Calculations on the W-Al pair (W_Hf–Al_Zr) in HfZrO4 (Pc, #7) (polar orthorhombic phase, Hf and Zr in alternate (001) planes, charge -1, spin 1, about C1 symmetry, nucleus: W with 7 O at 2.02 to 2.27 Å, part of the defect and with the most spin) with PBEsol on HSE06 geometries (remark: transition-metal guests' couplings missed their lab check; the orbital term is left out, and may be large; the isotropic part lacks core polarization) yield an axial ¹⁸³W hyperfine coupling b (A∥ = a + 2b) of 8.47 MHz.